With HSE06, we obtain for Sr-doped, O-deficient Pca2_1 HfO2 with Sr on 3.12% of cation sites and O vacancies on 1.56% (charge-compensating) plus 1.56% (uncompensated) of the O sites (zero stress, single Hf31SrO62 SQS, single domain, axis 1 ∥ long axis, axis 3 ∥ P (fluorite reference)) (remark: not checked against measurements) an elastic constant C11 of 356 GPa, an elastic constant C22 of 389 GPa, an elastic constant C33 of 386 GPa, an elastic constant C23 of 125 GPa, an elastic constant C13 of 104 GPa and an elastic constant C12 of 136 GPa. Calculations on polar orthorhombic (Pca21) Hf0.5Zr0.5O2 with La on 3.12% of the cation sites and H on 1.56% of the anion sites (zero stress, single Zr16Hf15LaO63H SQS, single domain, axis 1 ∥ long axis, axis 3 ∥ P (fluorite reference)) with r2SCAN (remark: not checked against measurements) yield an elastic constant C11 of 353 GPa, an elastic constant C22 of 390 GPa, an elastic constant C33 of 381 GPa, an elastic constant C23 of 128 GPa, an elastic constant C13 of 104 GPa and an elastic constant C12 of 137 GPa. Calculations on wurtzite GaN doped with 16.7% Fe on the cation sites (no applied stress, one SQS realization with cell contents Ga40Fe8N48, uniformly poled (one domain)) with r2SCAN (remark: not checked against measurements; an electronic state is unsure) yield an elastic constant C11 of 338 GPa, an elastic constant C12 of 135 GPa, an elastic constant C13 of 106 GPa, an elastic constant C33 of 368 GPa and an elastic constant C44 of 88 GPa.